We ran PBEsol on Pt(Co) (site 3 of 5) in trigonal Co5NiPd4 (P3m1) (with 20% platinum) and found that its near-Fermi-level density of states (DOS, window half-width ≈ 0.4 eV) is 1.079 states/eV per atom, its spin polarization near EF is -59.17 %, its net spin magnetisation per cell is 9.652 μB and its highest spin moment of any atom is 1.990 μB. When neutral V(Ag) in tetragonal AgLaMgSi2 (I-4m2) (relative to the pure elements, supercell of 25 atoms) is calculated with HSE06 (remark: doubtful: it includes the strain energy of another functional's geometry), the ΔEf is 1.2 eV. When monoclinic Ga6SSeTe4 (Cm) is calculated with rVV10, the formation enthalpy is -0.4 eV/atom. We ran PBEsol on the (100) facet of tetragonal La2RuZn4 (P4/nmm) (film thickness 3.5 Å) and found that its near-Fermi-level density of states (DOS, window half-width ≈ 0.2 eV) is 0.790 states/eV per atom. When tetragonal Al8Ti (I4/mmm) is calculated with PBEsol, the lowest zone-center optical phonon frequency (negative if imaginary) is 131.7 cm-1. We ran r2SCAN+rVV10 on the (101) facet of tetragonal Co5Hf4Zr (P4/mmm) (film thickness 9.2 Å) and found that its computed band gap is 0.0 eV. When neutral Si(Mg) (8-fold site) in tetragonal Mg5Si3Sr2 (P4mm) (relative to the pure elements, supercell of 30 atoms) is calculated with HSE06 (remark: doubtful: it includes the strain energy of another functional's geometry), the ΔEf is 0.6 eV. We ran PBEsol on Ag(Al) in tetragonal AlPt3 (P4/mbm) (1 of 8 replaced) and found that its near-Fermi-level density of states (DOS, window half-width ≈ 0.4 eV) is 0.635 states/eV per atom.